Calculated properties

crystal; space group; system; method; remark; result
hydroxylated β-Ga2O3(010), with 5.8 terminal OH and 5.8 bridging OH per nm²; -; reaction O-H* + GaBr3 → O-GaBr2* + HBr (first ligand exchange), 1.37 nm² cell; r2SCAN+rVV10; -; length of the new Ga-O bond in the product 1.79 Å
monoclinic HfO2; P21/c; complex formed by Sc replacing Hf and F replacing O, q = +1, S = 1/2, 3-fold coordinated O site with a mean Hf–O distance of 2.08 Å, approximate C1 symmetry; PBEsol on HSE06 geometries; -; "net spin on all the F atoms 0.01 electrons; net spin on all the Hf atoms -0.05 electrons; net spin on all the O atoms 1.04 electrons; net spin on all the Sc atoms -0.01 electrons"
rutile TiO2; P42/mnm; Zn on Ti's site, charge -1, spin 1/2, about Cs symmetry, nucleus: Ti with 6 O at 1.85 to 2.09 Å, 2.09 Å from the atom with the most spin; HSE06; this charge is never the stable one; "isotropic ⁴⁷Ti hyperfine coupling a 3.20 MHz; axial ⁴⁷Ti hyperfine coupling b (A∥ = a + 2b) -0.19 MHz; quadrupole coupling eQVzz/h of ⁴⁷Ti -12.6 MHz; field-gradient asymmetry η 0.47; net spin on the atom (in its Voronoi cell) -0.023 electrons; net s spin on the atom (in its PAW sphere) -0.001 electrons"
amorphous In-Ga-Zn oxide (In:Ga:Zn = 1:1:2); -; "In atom (bonded to 5 O; 2.75 Å from the defect) at interstitial H (charge -1; as H on metal; nearest metals Zn at 1.7 Å, In at 2.0 Å, In at 2.8 Å, Zn at 3.1 Å and Ga at 3.4 Å)"; r2SCAN; "such values missed their lab check, which had only other elements; a learned potential made the glass; usually not the lowest form at this charge; the sign means little, as η is near 1"; "quadrupole coupling C_Q of ¹¹⁵In -210 MHz; field-gradient asymmetry η 0.90"
single interstitial Mo atom in a-ZrO2; -; average of the lowest-energy sites of the cells; r2SCAN+rVV10 on r2SCAN geometries; "not checked against measurements; a learned potential made the glass; charge or spin leaves the guest in some cells"; transition level above valence band (+3/+2) 3.04 eV
regular Hf-O bond near the interface of HfO2 on Si(001); -; 1.7 Å into the amorphous HfO2 from interface 1, the upper (001) face of Si against HfO2, total charge 0, reaction: among the atoms of Hf-O + H2O, a step that breaks Si-O, Hf-O and O-H and forms Si-O, Si-O and O-H; HSE06; "one path at one site in one model; a more direct path may be much lower; the climb out of an intermediate well exceeds this barrier; more than one step, with one saddle converged; not checked against measurements"; reverse barrier 0.09 eV
wurtzite GaN; P63mc; Ca on Ga's site next to Sn on Ga's site, in its lowest form at each charge; HSE06; not checked against measurements; "relaxation volume (charge +1, Fermi level at the valence band top) 17.6 Å³; relaxation volume (charge +1, Fermi level at the conduction band bottom) 23.7 Å³; slope of the formation energy with tensile biaxial strain in the (001) plane (charge +1, Fermi level at the valence band top) -407 meV/%; slope of the formation energy with tensile strain under uniaxial stress along [100] (charge +1, Fermi level at the valence band top, minimum over orientations) -140 meV/%; slope of the formation energy with tensile strain under uniaxial stress along [100] (charge +1, Fermi level at the valence band top, maximum over orientations) -136 meV/%"
Ce-doped antipolar orthorhombic Pbca HfO2 with 6.25% of the cation sites occupied by Ce; -; polar-phase (001) in-plane lattice, ε∥ = +1%, this phase in its lowest-energy epitaxial orientation, single quasirandom Hf30Ce2O64 supercell; PBEsol; not checked against measurements; energy relative to the polar Pca21 film -14.0 meV per formula unit
single F atom inserted into amorphous Ru70Ta30; -; mean of the values at each cell's most stable position; r2SCAN; "a most stable site has a host atom moved to another place, and a lower one may have been missed; a learned potential made the glass"; "distance from F to the nearest host atom 2.15 Å; coordination number of F 4.3"
O-deficient site (V_O) with 2 H added, close to the a-SiO2/a-InGaZnO4 interface; -; depth in a-InGaZnO4 = 2.2 Å, relative to interface 2; HISS; "one site in one model; the defect moves or rebonds away from this site; an unsure charge correction; a lower structure may be missing; the passivant doesn't stay bonded at the defect; includes a wider rearrangement of the stack; not checked against measurements"; binding energy (positive if bound) relative to 2 free H atoms (charge +2 before and after) 5.07 eV
an O vacancy holding one H in amorphous In-Sn-Zn oxide (In:Sn:Zn = 4:1:1); -; charge +1, with H bonded to Sn at 1.77 Å, In at 2.42 Å, and 2.64 Å from the nearest O; r2SCAN; "a learned potential made the glass; this method's wavenumbers just missed their lab check"; "highest harmonic wavenumber of H 1643 cm-1; Bader charge of H -0.42 e"
hydroxylated α-Al2O3(0001), with 15.3 bridging OH per nm²; -; "C atom (in a molecule with no bond to the surface; bonded to 3 H and N; one of 4 alike) of intact adsorbed Hf(NEtMe)4, coverage 0.73 per nm²"; HSE06 ΔSCF on r2SCAN+rVV10 geometries; not checked against measurements; core-level C 1s binding-energy shift (relative to C bonded to 3 H and N in gaseous Hf(NEtMe)4, a mean over 4 such atoms) -0.80 eV
cubic diamond (C); -; N in an interstitial position, charge -1, C2v symmetry, local vibrational mode: the highest of 2, mainly a stretch of C-N; r2SCAN; -; "harmonic wavenumber 1868 cm-1; harmonic wavenumber (¹⁵N in place of ¹⁴N at the defect's N) 1843 cm-1; harmonic wavenumber (¹³C in place of ¹²C at a C 1.27 Å from the defect's N) 1827 cm-1"
monoclinic ZrO2; P21/c; Cl on O's site next to Sc on Zr's site, charge -1, spin 1/2, on the O site with 3 Zr at a mean 2.09 Å, about C1 symmetry, nucleus: Sc with 6 O at 2.03 to 2.61 Å and 1 Cl at 2.40 Å, part of the defect, 4.63 Å from the atom with the most spin; DD-PBE0 on HSE06 geometries; transition-metal guests' couplings missed their lab check; "isotropic ⁴⁵Sc hyperfine coupling a 0.66 MHz; axial ⁴⁵Sc hyperfine coupling b (A∥ = a + 2b) 0.17 MHz"
reaction NH* → H* + N* on Al/Co-terminated CoAl(110) precovered with 14.3 Al per nm²; -; 0.91 nm² of surface per periodic cell; r2SCAN+rVV10//rev-vdW-DF2; "not checked against measurements; the surface itself rearranges; the slab's lower magnetic state isn't used"; reaction energy (each species adsorbed separately) 0.03 eV
amorphous In-Ga-Zn oxide (In:Ga:Zn = 1:4:1); -; "Ga atom (bonded to 4 O; 3.26 Å from the defect) at an O vacancy (charge +2; the missing O was bonded to 2 In and 1 Ga; nearest metals In at 2.3 Å, Ga at 2.7 Å, In at 2.8 Å, Ga at 3.1 Å and Ga at 3.3 Å)"; r2SCAN; "such values missed their lab check; a learned potential made the glass"; "quadrupole coupling C_Q of ⁷¹Ga 18.0 MHz; field-gradient asymmetry η 0.17"
amorphous indium-gallium oxide (3:1 In:Ga); -; "O atom (bonded to 2 In and 1 Ga; to 3 In and 1 Ga without the defect; 3.00 Å from the defect) at interstitial H (charge -1; as a hydroxyl; nearest metals Ga at 2.3 Å, Ga at 2.4 Å, In at 2.8 Å, In at 3.0 Å and In at 3.1 Å)"; r2SCAN; "such values missed their lab check; a learned potential made the glass; it may ionize in a larger cell; metals trap two of the electrons, and in HSE06 such forms are almost never as stable as charge +1"; "quadrupole coupling C_Q of ¹⁷O 3.17 MHz; field-gradient asymmetry η 0.63"
gas-phase dissociative ionization Pd(NH2)(hfac) + e⁻ → Pd(NH2) + hfac⁺ (rearranged) + 2 e⁻; -; hfac: hexafluoroacetylacetonato; B2GP-PLYP-D3(BJ)//ωB97X-D3(BJ); not checked against measurements; thermochemical threshold energy at 0 K 13.42 eV
the reaction N2H4* → NH2NH* + H* on Mo(321) precovered with 10.8 F per nm²; -; 1.11 nm² cell; optB88-vdW//rev-vdW-DF2; "the same calculation in rev-vdW-DF2 missed its lab check on clean surfaces' barriers; any barrier to entering the layer is left out"; energy of the transition state relative to the gas-phase reactant -0.49 eV
α-quartz SiO2(10-10) with 7.6 vicinal silanols per nm²; -; etch step (*O)3Si(OH) + HCl(g) → (*O)2SiCl(OH) + *OH (HCl breaking the Si-O back bond), computational cell spanning 1.31 nm² in the surface plane; r2SCAN+rVV10; this method missed its lab check on barriers; "activation barrier (from the adsorbed state) 2.11 eV; transition-state energy (relative to the separated reactants) 1.70 eV; reverse barrier 0.71 eV"
hydroxylated rutile SnO2(110) with 4.7 terminal and 4.7 bridging OH groups per nm²; -; "reaction O-H* + O-ZnEt* → (O)2Zn* + C2H6 (later ligand exchange; following O-H* + ZnEt2 → O-ZnEt* + C2H6; the grafted Zn is bonded to one O and one OH of the surface), cell cross-section 1.29 nm² parallel to the surface"; RPBE//r2SCAN+rVV10; "not checked against measurements; sensitive to the slab's thickness"; "reaction energy (to the separated products) 0.21 eV; reaction energy (to the adsorbed products, before desorption) 0.29 eV; desorption energy of the gaseous product -0.08 eV"
H-terminated Si(110) (one H per surface Si atom); -; etch step (*Si)(*SiH)2Si(OCH3) + H2O(g) → (*Si)(*SiH)Si(OCH3)(OH) + *SiH2 (H2O breaking the Si-Si chain bond), computational cell spanning 1.25 nm² in the surface plane; transition-state theory on HSE06-D3(BJ)//r2SCAN+rVV10 with a CCSD(T) cluster correction; r2SCAN+rVV10 missed its lab check on barriers; "log10 of the rate of crossing the barrier in s⁻¹ (from the gas at 1 Torr, per free site, 25 °C) -34.2; log10 of the rate of crossing the barrier in s⁻¹ (from the gas at 1 Torr, per free site, 250 °C) -18.6; log10 of the rate of crossing the barrier in s⁻¹ (from the gas at 1 Torr, per free site, 600 °C) -10.1; log10 of the rate constant of crossing the barrier in s⁻¹ (from the adsorbed state, 25 °C) -27.0"
interstitial H in amorphous In-La oxide (In:La = 5:1); -; -; DD-PBE0; "a learned potential made the glass; not checked against measurements; some of its traps are shallow in r2SCAN, and may ionise in a larger cell"; standard deviation over sites of the energy as a hydroxyl beside two trapped electrons less that as a hydride (charge -1) 0.29 eV
gas-phase reaction Ru(C2H5)Cp(CO)2 + SiF(OH)(OSiH3)2 → Ru(OSiF(OSiH3)2)Cp(CO)2 + C2H6; -; "second reactant: a molecular model of a silanol beside a fluoride; surface modeled: silica"; ωB97X-D3(BJ); -; "Ru-O distance (new bond in the first product) 2.06 Å; Ru-O Mayer bond order (new bond in the first product) 0.60; Hirshfeld charge on the Ru in the first product 0.41 e; H-C distance (new bond in the second product) 1.10 Å; H-C Mayer bond order (new bond in the second product) 0.98"
a 5-atom Al cluster on TiN(111), with a full layer of F in the places of the next N; -; lowest form found, unreacted with the surface; r2SCAN+rVV10; "this method missed its lab check; a larger cell may hold a lower, longer shape; rests on an intact structure that is metastable against reacting with the surface; an idealized termination"; "energy per atom relative to the bulk metal 1.76 eV; binding energy per atom against free atoms (positive if bound) 1.98 eV; energy to split into adsorbed clusters of 3 and 2 atoms 2.87 eV"
second transition state (TS2) in the mechanism by which H3PO4 cleaves the Si–O bond of SiF3-OSi(OH)3 (a cluster representing SiO2) in water; -; "1 further explicit water, etchant at 1 mol/L, associative path; at this point: Si-O forms"; ωB97M-V/SMD//B3LYP-D4; -; "Si-O Wiberg bond order (bond to the leaving group) 0.62; intrinsic atomic orbital charge on the central Si 2.00 e; intrinsic atomic orbital charge on the leaving O -1.03 e; Si-O Wiberg bond order (forming bond) 0.15"
ordered AlSb0.125As0.875; F-43m; H replacing As, ordered-alloy host, Wyckoff position 24g, coordinated by 4 Al atoms (mean bond length 2.47 Å); DD-RSH-CAM; -; "distance from the H atom to its nearest neighbour, Al (charge -2) 1.62 Å; displacement of the H atom from the lattice site (charge -2) 1.14 Å"
H2O adsorbate on Ru(10-15) predosed with 0.6 p-cymene per square nanometre; -; 1.69 nm² cell, cymene: p-cymene; rev-vdW-DF2; "this method missed its lab check on clean surfaces; the search may have missed a lower arrangement of the layer; the clean surface's cell may differ in width"; change in adsorption energy from the clean surface (positive if weaker) 0.02 eV
*CH3CH(CH3)NH2 → *CH3CH(CH3)NH + *H on NiAl(100) (Al-terminated); -; -; harmonic transition-state theory on r2SCAN+rVV10//rev-vdW-DF2; the same calculation in rev-vdW-DF2 missed its lab check on barriers; "log10 of the forward rate constant in s⁻¹ (200 °C) 5.4; log10 of the forward rate constant in s⁻¹ (300 °C) 6.7; log10 of the forward rate constant in s⁻¹ (400 °C) 7.7; log10 of the backward rate constant in s⁻¹ (300 °C, per site at unit coverages) -3.3; log10 of the reaction probability per collision from the gas (300 °C) 0.0"
reaction Ir(MeCp)(chd)* → Ir(cyclo[CH2CHCHCHCHCH])(MeCp)* + H* on Ir(211) precovered with 1.6 (MeCp) per nm²; -; 1.82 nm² cell, chd: 1,3-cyclohexadiene; RPBE//rev-vdW-DF2; "an adsorbate's ring lies on the surface, and has nearly left its metal; the reactant is unbound in this method, so this means little"; activation barrier from the adsorbed reactant 1.15 eV
aqueous oxidation of Si(OSiH3)2(OH)-CH3 (low-k organosilicate cluster model) at its Si-C bond by peracetic acid (PAA); -; stepwise oxidation mechanism, 3 additional explicit waters, etchant concentration 1 mol/L; ωB97M-V/SMD//B3LYP-D4; "this method missed its lab check; the change with temperature is unreliable; probably too high, as this functional overestimates saddles with a long O-O bond"; "Gibbs energy barrier at 80 °C (largest rise from the reactants or any minimum reached first) 171.2 kJ/mol; log10 of the Eyring rate per bond in s⁻¹ (80 °C, 1 mol/L of etchant) -12.5"
hydroxylated hexagonal La2O3(0001), with 10.0 OH per nm²; -; "surface O atom (bonded to 3 La, and to Hf of the adsorbate; 0.3 Å below the adsorbate-free surface's top heavy atom) beside the adsorbed product of the step O-H* + O-Hf(C5H5)(NMe2)2* → (O)2Hf(C5H5)(NMe2)* + HNMe2 (earlier: HfCp(NMe2)3 binds at O-H and loses NMe2 as HNMe2), coverage 0.83 per nm²"; r2SCAN on r2SCAN+rVV10 geometries; "one of several forms of this termination; the surface is metastable, as it has a lower form; the product may have lower forms"; Bader charge of O (ground state) -1.31 e